First-principles data

Ba4MgAgSn4 (Cm) / PET-OMat-S (machine-learned potential) / shear modulus (Hill average): 17.78 GPa / Young's modulus (Hill average): 44.52 GPa / highest zone-centre vibration of the computed cell: 219.0 cm⁻¹ / energy of mixing from Ba2AgSn2 and Ba2MgSn2 in the C2/m structure: 2.755 meV/atom / Poisson's ratio (Hill average): 0.252 / longitudinal speed of sound in a polycrystal: 3.136 km/s
NiPdIr4Si4 (C2/m) / SevenNet-l3i5 (machine-learned potential) / shear modulus (Hill average): 38.71 GPa / Young's modulus (Hill average): 108.6 GPa / highest zone-centre vibration of the computed cell: 408.1 cm⁻¹ / energy of mixing from NiIr2Si2 and PdIr2Si2 in the P-3m1 structure: 17.35 meV/atom / Poisson's ratio (Hill average): 0.403 / longitudinal speed of sound in a polycrystal: 4.452 km/s
CsGaCl3 (P-1) / SevenNet-l3i5 (machine-learned potential) / shear modulus (Hill average): 2.92 GPa / Young's modulus (Hill average): 7.66 GPa / Poisson's ratio (Hill average): 0.310 / longitudinal speed of sound in a polycrystal: 1.994 km/s / transverse speed of sound in a polycrystal: 1.046 km/s / elastic Debye temperature: 103.2 K
Hf2Pt2GaBi (I-42d) / PET-OMAD-S (machine-learned potential) / shear modulus (Hill average): 58.87 GPa / Young's modulus (Hill average): 154.8 GPa / elastic constant C11: 205.0 GPa / elastic constant C12: 108.4 GPa / elastic constant C13: 105.8 GPa / elastic constant C33: 204.1 GPa
PbSn3Te4 (Cmmm) / PET-OMAD-S (machine-learned potential) / shear modulus (Hill average): 22.19 GPa / Young's modulus (Hill average): 57.10 GPa / Poisson's ratio (Hill average): 0.287 / longitudinal speed of sound in a polycrystal: 3.244 km/s / transverse speed of sound in a polycrystal: 1.773 km/s / elastic Debye temperature: 186.2 K
InGa2BP4 (Pm) / r²SCAN / shear modulus (Hill average): 59.18 GPa / Young's modulus (Hill average): 146.2 GPa / energy of mixing from Ga3BP4 and In3BP4 in the Pmm2 structure: 26.33 meV/atom / Poisson's ratio (Hill average): 0.235 / Vickers hardness (empirical estimate): 8.936 GPa / longitudinal speed of sound in a polycrystal: 6.351 km/s
Ca4N2ClI (R-3m) / PET-OMAD-S (machine-learned potential) / shear modulus (Hill average): 40.59 GPa / Young's modulus (Hill average): 98.32 GPa / elastic constant C11: 123.4 GPa / elastic constant C12: 32.62 GPa / elastic constant C13: 26.19 GPa / elastic constant C33: 98.12 GPa
RuTlF6 (R-3m) / GGA-PBEsol / shear modulus (Hill average): 7.28 GPa / Young's modulus (Hill average): 19.31 GPa / elastic constant C11: 32.38 GPa / elastic constant C12: 15.45 GPa / elastic constant C13: 9.15 GPa / elastic constant C33: 34.14 GPa